First-principles data

Compound & Space group & System & Method & Remark & Result \\
\hline
In$_{4}$Se$_{3}$S & P-6m2, No. 187 & arsenic-on-selenium substitution (site 2 of 3), substituted fraction x = 1/18 & r²SCAN+D3(BJ) & doubtful & net μ$_{spin}$ per cell 0.125 μ_B; maximum site-projected spin moment 0.041 μ_B \\
InGa3Al2As6 & P1 & neutral As interstitial, 24-atom cell & DFT-r2SCAN & doubtful & net μ$_{spin}$ per cell 0.111 μ_B; maximum site-projected spin moment 0.024 μ_B \\
ScZrRuIn & P4mm, No. 99 & hafnium-on-scandium substitution, substituted fraction x = 1/8 & DFT-PBEsol & doubtful & net μ$_{spin}$ per cell 0.240 μ_B; maximum site-projected spin moment 0.018 μ_B \\
ScBi2S4Br & C2/m & neutral Bi vacancy, 48-atom cell & PBEsol+SOC & - & net μ$_{spin}$ per cell 1.002 μ_B; magnitude of the largest atomic orbital magnetic moment 0.003 μ_B \\